DFT results

## amorphous InGaZnO4 of low density (5.53 g/cm³), Ga atom (bonded to 5 O; 2.59 Å from the defect) at two interstitial H from a split H2 (charge 0; as one H on metal and a hydroxyl; the metals nearest to either H are Zn at 1.6 Å, Ga at 2.4 Å, Zn at 2.5 Å, Ga at 2.6 Å and Zn at 2.7 Å)
r2SCAN results
remark: such values missed their lab check; a learned potential made the glass; the sign means little, as η is near 1
⁷¹Ga quadrupolar coupling constant C_Q: 15.5 MHz
η (EFG): 0.93

## a bilayer of α-In2Se3-type Al2Te3 (fourfold side up) on α-In2Se3-type Al2Te3 (fourfold side down) in AbBcA BcAaB stacking, sites lettered from the bottom, anions in capitals
rev-vdW-DF2 results
remark: not checked against measurements
valence band edge referenced to the upper vacuum level: -4.414 eV
CBM energy referenced to the top-surface vacuum level: -3.656 eV

## bare β-Ga2O3(010), ordered monolayer of the alcohol C10H5F17O (R-OH → RO* + H*, R = 1H,1H,2H,2H-perfluorodecyl, H* on a surface anion), 2.91 molecules per nm², 2 per cell
rev-vdW-DF2 results
remark: this kind of calculation missed its lab check; such tilts were far too large
average cant angle of the tails, measured from the surface normal: 42 degrees

## a-GaZnO (Ga:Zn = 1:5), Zn atom (bonded to 5 O; 3.99 Å from the defect) at an O vacancy holding one H (charge +1; as H on metal; the missing O was bonded to 1 Ga and 2 Zn; nearest metals Zn at 1.7 Å, Zn at 1.9 Å, Ga at 2.4 Å, Zn at 2.8 Å and Zn at 2.8 Å)
HSE06 on r2SCAN geometries results
remark: such values missed their lab check; a learned potential made the glass
nuclear quadrupole coupling constant C_Q of ⁶⁷Zn: -23.5 MHz

## aqueous-phase reaction of F⁻/NH4⁺ with the low-k OSG model cluster Si(OSiH3)2(OH)–CH3 that breaks the Si–C bond, explicit solvation by 3 extra waters, 1 molar etchant in preassociated form, direct channel, not via an adduct
LC-ωPBE-D3(BJ)/SMD//B3LYP-D4 results
remark: this method missed its lab check
ΔG‡ at 25 °C (maximum rise in G from the reactants or any prior minimum): 185.3 kJ mol⁻¹
log10 of the reaction rate per bond in 1/s from the Eyring equation at 25 °C with the preassociated etchant complex at 1 M: -19.7

## defect complex of N_O and H near the interface of amorphous HfO2 on amorphous In2O3, depth in a-In2O3 = 2.3 Å, relative to interface 1
HSE06 results
remark: one site in one model; includes a wider rearrangement of the stack; not checked against measurements
E_bind of H (isolated-atom reference, positive = stable against loss of the atom), same charge +2 with and without the atom: 3.39 eV

## reaction Co(tmeda)* + O* → Co(CH3N(CH3)CH2CHN(CH3)CH3)* + OH* on Co(0001), tmeda: tetramethylethylenediamine
rev-vdW-DF2 results
remark: this method puts whole depositions too far uphill
reaction energy relative to isolated adsorbed species, without coadsorbate interactions: 0.69 eV

## initially bare TiN(100) surface with N replaced by 2 O (11.2 per nm²), recoil ejection of Ti from the surface, Ti atom 0.44 Å below the topmost atom, with 5 Ti-O bonds to the surface, 11.6 eV recoil along the outward surface normal, 0.71 nm² cell, 0 K, single trajectory
r2SCAN molecular dynamics results
increase in potential energy at t = 90.08 fs: 8.89 eV
increase in potential energy at t = 118.15 fs: 8.72 eV
increase in potential energy at t = 157.45 fs: 9.25 eV